ThFe2H2 [P6/mmm] by PET-OMat-S (machine-learned potential) => arithmetic mean of the Voigt and Reuss shear moduli 54.16 GPa, Hill Young's modulus E<sub>H</sub> 139.5 GPa, second-order elastic constant C<sub>11</sub> 169.3 GPa, second-order elastic constant C<sub>12</sub> 80.59 GPa, second-order elastic constant C<sub>13</sub> 68.74 GPa, second-order elastic constant C<sub>33</sub> 212.7 GPa